Simulation summary

[DFT-r2SCAN] Be₂Ba₃O₅ (space group P2₁/c): electric field gradient (EFG) V_zz at beryllium nuclei = 1.24 ×10²¹ V/m², asymmetry parameter of the electric field gradient at Be = 0.28, Be quadrupolar coupling constant C_Q (absolute value) = 1.58 MHz, highest Be NQR frequency = 0.800 MHz
[r²SCAN+rVV10] PdN2F3 (space group C2/m): cell volume per atom = 14.4 Å³/atom
[DFT-r2SCAN] ZnPt₂ (space group I4/mmm): ε_2 at 3 eV excluding the intraband (Drude) term = 11, ε_2 at 5 eV excluding the intraband (Drude) term = 6.1
[r²SCAN shifted to the HSE06 gap + SOC] RaPb2(CO3)2F2 (space group R-3m): direct absorption onset at α = 1 μm⁻¹ = 5.03 eV, computed onset–gap separation (E_onset − E_gap) = 0.03 eV, direct absorption onset at α = 10 μm⁻¹ = 5.03 eV, direct optical absorption coefficient α at λ = 589 nm = 0.00 per μm, ideal PCE at 0.5 μm absorber thickness (direct transitions only) = 0.0 %
[DFT-r2SCAN] Al₃Ga₂Zn₃ (space group Immm): average Bader volume of Zn = 16.3 Å³, average Bader volume of Ga = 18.1 Å³, average Bader volume of Al = 13.8 Å³
[r²SCAN+rVV10] Bi₅Rh₃La₂ (space group Cmc2₁): mean Bader effective charge Q_B of La = 1.45 e, mean Bader effective charge Q_B of Rh = -0.81 e, mean Bader effective charge Q_B of Bi = -0.10 e
[DFT-r2SCAN] IrSnAgS₃ (space group Cmcm): lightness (L*) = 69, CIE a* = -5, CIELAB b* (+ yellow, − blue) = 3, CIELAB chroma C* = 6
[DFT-r2SCAN] SnCu₃ (space group R3̄m): plasma frequency = 5.26 eV, r.m.s. Fermi speed = 7.74 ×10⁵ m/s, ρ_0λ product = 14.6 ×10⁻¹⁶ Ω m², minimum plasma frequency = 4.99 eV, Drude plasma energy (maximum over directions) = 5.39 eV, product of bulk resistivity and mean free path (ρ_0λ) along the optimal axis = 14.3 ×10⁻¹⁶ Ω m²
[DFT-r2SCAN] PaLiPN (space group P4/nmm): hull distance = 0.0 meV per atom, cohesive energy = 5.55 eV atom⁻¹, ρ_calc = 7.47 g/cm^3, formation energy with SOC = -1.532 eV atom⁻¹
[DFT-r2SCAN] Rh₈Cr (space group I4/mmm): plasma frequency = 6.89 eV, r.m.s. Fermi speed = 4.75 ×10⁵ m/s, ρ_0λ product = 5.48 ×10⁻¹⁶ Ω m², minimum plasma frequency = 6.82 eV, Drude plasma energy (maximum over directions) = 7.01 eV, product of bulk resistivity and mean free path (ρ_0λ) along the optimal axis = 5.28 ×10⁻¹⁶ Ω m²
[DFT-r2SCAN] Pd₆Mg₅Si (space group Cmmm): lightness (L*) = 81, CIE a* = 3, CIELAB b* (+ yellow, − blue) = 19, CIELAB chroma C* = 20
[r²SCAN shifted to the HSE06 gap] lanthanum zirconate (space group C2/m): index of refraction at 589 nm for light polarized perpendicular to the ab-plane = 1.87, n_b(589 nm) = 1.89, n (E ∥ a, λ = 589 nm) = 1.90
[r²SCAN shifted to the HSE06 gap] UEu₆O₁₂ (space group R3̄): direct absorption onset at α = 1 μm⁻¹ = 3.27 eV, computed onset–gap separation (E_onset − E_gap) = 0.07 eV, direct absorption onset at α = 10 μm⁻¹ = 3.27 eV, direct optical absorption coefficient α at λ = 589 nm = 0.00 per μm, ideal PCE at 0.5 μm absorber thickness (direct transitions only) = 2.4 %
[DFT-r2SCAN] PtMgLa₂O₆ (space group R3̄): hole effective mass m_h* in the (001) plane = 2.6 m_e, m*_h,∥c = 1.9 m_e
[DFT-r2SCAN] ScAgSi₂O₆ (space group C2/c): cell volume per atom = 11.7 Å³/atom
[r²SCAN shifted to the HSE06 gap] K₂U₃O₁₄Te₂ (space group P1̄): static refractive index n(0) = 1.90, ε_inf = 3.61, 589 nm refractive index = 1.95, long-wavelength birefringence = 0.115, refractive-index anisotropy at 589 nm = 0.126, Abbe number = 26
[DFT-r2SCAN] Cu5Ge2 (space group Cmcm) (remark: metallic, and in good metals electrons carry most of the heat): Pugh's ratio B/G = 4.98, longitudinal speed of sound = 4.41 km/s, transverse wave speed c_T = 1.75 km/s, mean sound velocity v_m = 1.99 km/s, θ_Debye = 250 K, κ_min = 0.79 W m⁻¹ K⁻¹
[DFT-r2SCAN] CoZr₂Hf (space group Pnma): ε_2 at 0.5 eV excluding the intraband (Drude) term = 84, ε_2 at 0.75 eV excluding the intraband (Drude) term = 61, ε_2 at 1 eV excluding the intraband (Drude) term = 47, ε_2 at 1.25 eV excluding the intraband (Drude) term = 38, ε_2 at 1.5 eV excluding the intraband (Drude) term = 35, ε_2 at 2 eV excluding the intraband (Drude) term = 23
[DFT-r2SCAN] AuNiNb (space group C2/m): avg. Im ε_inter for λ from 800 to 2500 nm = 32
[DFT-r2SCAN] Ba2Pd6AuBi (space group R-3): ε_2 at 3 eV excluding the intraband (Drude) term = 8.7, ε_2 at 5 eV excluding the intraband (Drude) term = 5.3
[r²SCAN+rVV10] Ta₂SiTe₄ (space group P2₁/c): elastic shear modulus = 28.6 GPa, Young's modulus of elasticity = 69.8 GPa, transverse contraction ratio = 0.22, ρ_calc = 8.30 g/cm^3, hydrostatic bulk modulus = 30.8 GPa, universal elastic anisotropy index = 5.8
[DFT-r2SCAN] NbCu₂NaS₄ (space group Ama2): splitting of the top two valence bands = 0.00 eV
[DFT-r2SCAN] Ag₄Sr₃Si₂ (space group C2/m): unscreened plasma energy of the conduction electrons = 2.92 eV, smallest principal value of unscreened ħω_p = 0.70 eV, lowest plasmon energy = 8.90 eV, −ε_1/ε_2 at 633 nm = 0.48, total solar absorptance of an opaque surface = 41 %, fraction of daylight transmitted by a 10-nm-thick film = 35 %
[DFT-r2SCAN] Lu₂CTe (space group P6₃/mmc): ΔH_f = -1.06 eV atom⁻¹
[r²SCAN+rVV10] C8H16Cl6O5Re2 (space group P-1): abs(m_spin) on Re (SOC) = 0.13 μB
[DFT-r2SCAN] ScFeCo2 (space group R-3m): mean Bader effective charge Q_B of Sc = 1.52 e, mean Bader effective charge Q_B of Fe = -0.22 e, mean Bader effective charge Q_B of Co = -0.65 e
[DFT-r2SCAN] RhMnAs₂ (space group P3̄m1): ε_2 at 3 eV excluding the intraband (Drude) term = 12, ε_2 at 5 eV excluding the intraband (Drude) term = 8.9
[r²SCAN shifted to the HSE06 gap] AuCoS₂ (space group R3̄m): static refractive index n(0) = 3.24, ε_inf = 10.5, 589 nm refractive index = 3.67, long-wavelength birefringence = 0.117, refractive-index anisotropy at 589 nm = 0.126, direct absorption onset at α = 1 μm⁻¹ = 2.70 eV
[DFT-r2SCAN] dichromium phosphide (space group Pnma): electronic DOS at the Fermi energy = 0.65 per eV per atom
[r²SCAN+rVV10] C9H20LiN3O2S (space group P-1): elastic constant C24 = 1.7 GPa, elastic constant C25 = -0.6 GPa, elastic constant C26 = 0.3 GPa, elastic constant C34 = -0.8 GPa, elastic constant C35 = -0.2 GPa, elastic constant C36 = 0.3 GPa
[DFT-r2SCAN] Pd₄ZrHf₂Si₄ (space group Immm): intensity reflection coefficient at 450 nm = 49 %, intensity reflection coefficient at 550 nm = 46 %, intensity reflection coefficient at 633 nm = 50 %, intensity reflection coefficient at 650 nm = 51 %
[r²SCAN+U] CaFeO₅As (space group P2₁2₁2₁): O 2p orbital occupancy per atom = 5.1, occupied O 2p band centre relative to the VBM = -3.20 eV